{"compound": "polar orthorhombic (Pca21) ZrO2 with Y on 6.25% of the cation sites and compensating vacancies on 1.56% of the O sites, with the dopants filling adjacent cation planes in turn, normal to the polar phase's b axis", "system": "stress-free, Zr30Y2O63 cell, lowest unconstrained path found for polarization reversal in 32 formula units", "method": "DFT-PBEsol", "remark": "not checked against measurements", "ferroelectric switching energy barrier [meV per formula unit]": 20.1}